{"compound": "NaCrO2", "space_group": "C2/m", "method": "PBEsol", "Na-site bond length averaged over the 2 nearest neighbours [Å]": 2.334}